DFT results

Within HSE06 on r²SCAN geometries, a metal with a share of the trapped electrons at an O vacancy holding one H (charge -1; with two electrons trapped on metals) in InGaZnO₄ in a low-density amorphous state at 4.75 g/cm³ (remark: such values missed their lab check, which had only other elements; a learned potential made the glass; most sites may ionize in a larger cell; some sites aren't minima in HSE06; some sites include a lasting rearrangement of the glass; most sites are probably less stable than at charge +1) is found to have a size of the quadrupole coupling C_Q of ¹¹⁵In (mean over the 3 sites where it's bonded to 5 O) of 200 MHz.